Calculated properties

| compound | case | method | remark | core-level C 1s binding energy (from the vacuum level of the adsorbate-free surface, calibrated to one measured line) [eV] |
|---|---|---|---|---|
| α-cristobalite SiO2(101) with 4.9 single silanols per nm² | C atom (in a molecule with no bond to the surface; bonded to H, 2 C and Ir; one of 8 alike) of intact adsorbed (1,3-cyclohexadiene)(methylcyclopentadienyl)iridium, coverage 0.61 per nm² | r2SCAN ΔSCF on r2SCAN+rVV10 geometries | its lab check passed, but had no case like this | 289.92 |